MnS (Cmc2_1)
functional: DFT (PBEsol)
longest distance from S to its first shell of neighbours: 2.331 Å

VFeBi (F-43m)
functional: PBE0
theoretical smallest direct gap: 2.680 eV

In3PAsSb (P3m1)
functional: PET-MAD-S 1.6 (machine-learned potential)
elastic constant C44: 22.01 GPa
Poisson's ratio (Hill average): 0.303
Vickers hardness (empirical estimate): 3.647 GPa
longitudinal speed of sound in a polycrystal: 3.988 km/s
transverse speed of sound in a polycrystal: 2.121 km/s
elastic Debye temperature: 228.4 K

InGaP2 (Pmc21)
functional: DFT (PBE)
hole mass (harmonic mean over directions): 0.178 m_e

Hf2WMoO8 (Cmmm)
functional: PET-OMat-S (machine-learned potential)
volume: 12.6 Å³/atom

TaNSe (P2_1/c)
functional: MS2
remark: doubtful: it includes the strain energy of another functional's geometry
energy of formation: -0.71 eV/atom

YScGaN3 (P3m1), (0001) biaxial strain, ε = -2.4%
functional: HSE06 hybrid DFT
theoretical band gap: 1.75 eV

CaSc2HfO6 (R32)
functional: SevenNet-l3i5 (machine-learned potential)
lowest optical phonon at the zone centre (negative if imaginary): -214.0 cm⁻¹